formula, space group, functional, unit cell dimension a [Å], c [Å], mass per unit volume [g/cc], avg. NN distance r_NN [Å]
Ta2NiAl3, P6_3/mmc, r²SCAN, 5.087, 7.807, 9.520, 2.578